Crystal & Functional & Remark & Result \\
\hline
SiGe (Ge content 15.625%)/SiGe (Ge content 40.625%) heterojunction, strained to Si0.75Ge0.25 (110) & HSE06 with spin–orbit coupling & - & conduction band offset of Si0.59375Ge0.40625 with respect to Si0.84375Ge0.15625 0.105 eV; valence band offset of Si0.84375Ge0.15625 with respect to Si0.59375Ge0.40625 -0.236 eV; calculated energy gap of Si0.84375Ge0.15625 1.053 eV; calculated energy gap of Si0.59375Ge0.40625 0.922 eV \\
In0.625Al0.375As0.875P0.125/In0.875Al0.125As0.0625P0.9375 heterojunction, strained to InP (001) & HSE06 with spin–orbit coupling & - & conduction band offset of In0.875Al0.125As0.0625P0.9375 with respect to In0.625Al0.375As0.875P0.125 0.044 eV; valence band offset of In0.625Al0.375As0.875P0.125 with respect to In0.875Al0.125As0.0625P0.9375 0.211 eV; calculated energy gap of In0.625Al0.375As0.875P0.125 1.259 eV; calculated energy gap of In0.875Al0.125As0.0625P0.9375 1.514 eV \\
InGaAs (In content 37.5%)/AlAs heterojunction, strained to AlP0.5625Sb0.4375 (001) & HSE06 with spin–orbit coupling & - & conduction band offset of AlAs with respect to In0.375Ga0.625As 0.511 eV; valence band offset of In0.375Ga0.625As with respect to AlAs 0.550 eV; calculated energy gap of In0.375Ga0.625As 0.765 eV; calculated energy gap of AlAs 1.826 eV \\
β-Ga2O3/β-Al1.25In0.5Ga0.25O3 heterojunction, strained to β-Al1.25In0.5Ga0.25O3 (010) & a dielectric-dependent hybrid with spin–orbit coupling & - & conduction band offset of β-Al1.25In0.5Ga0.25O3 with respect to β-Ga2O3 0.444 eV; calculated energy gap of β-Ga2O3 5.001 eV; calculated energy gap of β-Al1.25In0.5Ga0.25O3 5.591 eV \\
AlGaAs (Al content 25%)/Al0.5Ga0.5As0.6875P0.3125 heterojunction, strained to GaAs (110) & HSE06 with spin–orbit coupling & - & conduction band offset of Al0.5Ga0.5As0.6875P0.3125 with respect to Al0.25Ga0.75As 0.092 eV; valence band offset of Al0.25Ga0.75As with respect to Al0.5Ga0.5As0.6875P0.3125 0.249 eV; calculated energy gap of Al0.25Ga0.75As 1.624 eV; calculated energy gap of Al0.5Ga0.5As0.6875P0.3125 1.965 eV \\
AlGaAs (Al content 81.25%)/AlAs heterojunction, strained to GaAs (001) & HSE06 with spin–orbit coupling & - & conduction band offset of AlAs with respect to Al0.8125Ga0.1875As -0.108 eV; valence band offset of Al0.8125Ga0.1875As with respect to AlAs 0.112 eV; calculated energy gap of Al0.8125Ga0.1875As 1.967 eV; calculated energy gap of AlAs 1.971 eV \\
LaLuO3/Ba0.5Sr0.5ZrO3 heterojunction, strained to LaLuO3 (001) & a dielectric-dependent hybrid with spin–orbit coupling & this method failed a lab check: barrier for electrons & conduction band offset of Ba0.5Sr0.5ZrO3 with respect to LaLuO3 -1.746 eV \\
β-Ga2O3/β-Al0.75In0.5Ga0.75O3 heterojunction, strained to β-Ga2O3 (−201) & a dielectric-dependent hybrid with spin–orbit coupling & - & conduction band offset of β-Al0.75In0.5Ga0.75O3 with respect to β-Ga2O3 0.180 eV; calculated energy gap of β-Ga2O3 5.050 eV; calculated energy gap of β-Al0.75In0.5Ga0.75O3 4.969 eV \\
In0.5625Ga0.4375As0.5625P0.4375/In0.6875Ga0.3125As0.8125P0.1875 heterojunction, strained to InP (001) & HSE06 with spin–orbit coupling & - & conduction band offset of In0.6875Ga0.3125As0.8125P0.1875 with respect to In0.5625Ga0.4375As0.5625P0.4375 -0.203 eV; valence band offset of In0.5625Ga0.4375As0.5625P0.4375 with respect to In0.6875Ga0.3125As0.8125P0.1875 -0.078 eV; calculated energy gap of In0.5625Ga0.4375As0.5625P0.4375 0.942 eV; calculated energy gap of In0.6875Ga0.3125As0.8125P0.1875 0.660 eV \\
GaAs0.875Sb0.125/Al0.875Ga0.125As on GaAs(001) & HSE06 with spin–orbit coupling & - & conduction band offset of Al0.875Ga0.125As with respect to GaAs0.875Sb0.125 0.182 eV; valence band offset of GaAs0.875Sb0.125 with respect to Al0.875Ga0.125As 0.726 eV; calculated energy gap of GaAs0.875Sb0.125 1.057 eV; calculated energy gap of Al0.875Ga0.125As 1.965 eV \\
Zn0.125Cd0.25Mg0.625S0.125Se0.875/CdS0.75Se0.1875Te0.0625 heterojunction, strained to InP (001) & HSE06 with spin–orbit coupling & - & conduction band offset of CdS0.75Se0.1875Te0.0625 with respect to Zn0.125Cd0.25Mg0.625S0.125Se0.875 -0.792 eV; valence band offset of Zn0.125Cd0.25Mg0.625S0.125Se0.875 with respect to CdS0.75Se0.1875Te0.0625 -0.346 eV; calculated energy gap of Zn0.125Cd0.25Mg0.625S0.125Se0.875 2.768 eV; calculated energy gap of CdS0.75Se0.1875Te0.0625 1.631 eV \\
β-AlGaO3/β-Al0.75In0.25GaO3 heterojunction, strained to β-Ga2O3 (010) & a dielectric-dependent hybrid with spin–orbit coupling & - & conduction band offset of β-Al0.75In0.25GaO3 with respect to β-AlGaO3 -0.549 eV; calculated energy gap of β-AlGaO3 6.116 eV; calculated energy gap of β-Al0.75In0.25GaO3 5.541 eV \\
AlGaP (Al content 6.25%)/AlAsP (P content 87.5%) heterojunction, strained to AlAs0.125P0.875 (001) & HSE06 with spin–orbit coupling & - & conduction band offset of AlAs0.125P0.875 with respect to Al0.0625Ga0.9375P -0.439 eV; valence band offset of Al0.0625Ga0.9375P with respect to AlAs0.125P0.875 0.516 eV; calculated energy gap of Al0.0625Ga0.9375P 2.091 eV; calculated energy gap of AlAs0.125P0.875 2.169 eV \\
InAlAs (In content 6.25%)/AlAsP (P content 37.5%) heterojunction, strained to GaAs (001) & HSE06 with spin–orbit coupling & - & conduction band offset of AlAs0.625P0.375 with respect to In0.0625Al0.9375As -0.190 eV; valence band offset of In0.0625Al0.9375As with respect to AlAs0.625P0.375 0.202 eV; calculated energy gap of In0.0625Al0.9375As 1.923 eV; calculated energy gap of AlAs0.625P0.375 1.935 eV \\
MgSe/In0.9375Al0.0625As0.6875P0.3125 on MgSe(110) & HSE06 with spin–orbit coupling & this method failed a lab check: barrier for electrons & conduction band offset of In0.9375Al0.0625As0.6875P0.3125 with respect to MgSe -0.981 eV \\
ZnO/Mg0.3125Cd0.0625Zn0.625O heterojunction, strained to ZnO (0001) & HSE06 with spin–orbit coupling & - & conduction band offset of Mg0.3125Cd0.0625Zn0.625O with respect to ZnO 0.280 eV; calculated energy gap of ZnO 2.472 eV; calculated energy gap of Mg0.3125Cd0.0625Zn0.625O 2.890 eV \\
In0.0625Ga0.9375As0.625Sb0.375/GaAs on AlAs0.875Sb0.125(001) & HSE06 with spin–orbit coupling & - & conduction band offset of GaAs with respect to In0.0625Ga0.9375As0.625Sb0.375 -0.064 eV; valence band offset of In0.0625Ga0.9375As0.625Sb0.375 with respect to GaAs 0.435 eV; calculated energy gap of In0.0625Ga0.9375As0.625Sb0.375 0.742 eV; calculated energy gap of GaAs 1.112 eV \\
Cd0.25Mg0.75S0.1875Te0.8125/MgSTe (Te content 81.25%) heterojunction, strained to CdTe (001) & HSE06 with spin–orbit coupling & - & conduction band offset of MgS0.1875Te0.8125 with respect to Cd0.25Mg0.75S0.1875Te0.8125 0.363 eV; valence band offset of Cd0.25Mg0.75S0.1875Te0.8125 with respect to MgS0.1875Te0.8125 0.117 eV; calculated energy gap of Cd0.25Mg0.75S0.1875Te0.8125 2.196 eV; calculated energy gap of MgS0.1875Te0.8125 2.677 eV \\
SiGe (Ge content 56.25%)/Si heterojunction, strained to Si0.75Ge0.25 (001) & HSE06 with spin–orbit coupling & - & conduction band offset of Si with respect to Si0.4375Ge0.5625 -0.354 eV; valence band offset of Si0.4375Ge0.5625 with respect to Si 0.461 eV; calculated energy gap of Si0.4375Ge0.5625 0.854 eV; calculated energy gap of Si 0.961 eV \\
SrSnO3/Ba0.5Ca0.5HfO3 heterojunction, strained to SrSnO3 (001) & a dielectric-dependent hybrid with spin–orbit coupling & this method failed a lab check: barrier for electrons & conduction band offset of Ba0.5Ca0.5HfO3 with respect to SrSnO3 1.882 eV \\
InAlAs (In content 81.25%)/InAsP (P content 81.25%) heterojunction, strained to InP (001) & HSE06 with spin–orbit coupling & - & conduction band offset of InAs0.1875P0.8125 with respect to In0.8125Al0.1875As 0.112 eV; valence band offset of In0.8125Al0.1875As with respect to InAs0.1875P0.8125 0.304 eV; calculated energy gap of In0.8125Al0.1875As 0.751 eV; calculated energy gap of InAs0.1875P0.8125 1.166 eV \\
Si/SiGe (Ge content 15.625%) heterojunction, strained to Si (110) & HSE06 with spin–orbit coupling & - & conduction band offset of Si0.84375Ge0.15625 with respect to Si 0.041 eV; valence band offset of Si with respect to Si0.84375Ge0.15625 -0.171 eV; calculated energy gap of Si 1.123 eV; calculated energy gap of Si0.84375Ge0.15625 0.993 eV \\
In0.3125Al0.0625Ga0.625Sb/AlGaSb (Al content 43.75%) heterojunction, strained to Al0.5Ga0.5Sb (001) & HSE06 with spin–orbit coupling & - & conduction band offset of Al0.4375Ga0.5625Sb with respect to In0.3125Al0.0625Ga0.625Sb 0.416 eV; valence band offset of In0.3125Al0.0625Ga0.625Sb with respect to Al0.4375Ga0.5625Sb 0.252 eV; calculated energy gap of In0.3125Al0.0625Ga0.625Sb 0.452 eV; calculated energy gap of Al0.4375Ga0.5625Sb 1.120 eV \\
In0.5625Ga0.4375As0.875P0.125/InAs0.3125P0.6875 on GaAs0.4375Sb0.5625(110) & HSE06 with spin–orbit coupling & - & conduction band offset of InAs0.3125P0.6875 with respect to In0.5625Ga0.4375As0.875P0.125 0.174 eV; valence band offset of In0.5625Ga0.4375As0.875P0.125 with respect to InAs0.3125P0.6875 0.214 eV; calculated energy gap of In0.5625Ga0.4375As0.875P0.125 0.645 eV; calculated energy gap of InAs0.3125P0.6875 1.032 eV \\